First-principles data

With transition-state theory on r²SCAN+rVV10 (no better than guessing on published processes), we obtain for the initial uptake of tetrakis(dimethylamido)hafnium after the inhibitor trimethoxy(propyl)silane (100 Pa; a layer with a one-molecule gap in each cell wherever it stays) on bare W(110) versus AlN(0001), with NH2 on three in four of the top Al atoms and NH3 on the rest (precursor at 10 Pa) (remark: this method missed its lab check on sticking probabilities; first steps on ideal surfaces, not a film's selectivity; this approach missed its lab check on selectivity) a base-10 logarithm of the uptake rate on W(110) relative to AlN at 150 °C of 8.2.